Computed values

formula; space group; case; functional; remark; P_min (q = -1, EF at VBM), lowest principal value of the elastic dipole tensor Pij (P > 0 for expansion) [eV]; intermediate principal value of the force dipole tensor (elastic dipole, positive for dilation of the crystal) in the -1 charge state, EF at the valence band top [eV]; largest principal value of the elastic dipole tensor in charge state -1 with the Fermi level at the VBM (positive for lattice expansion) [eV]
monoclinic hafnium(IV) oxide; No. 14; defect pair of In at the Hf position and S at the O position, in its lowest form at each charge; DD-r2SCAN; not checked against measurements; 2.6; 19.0; 23.8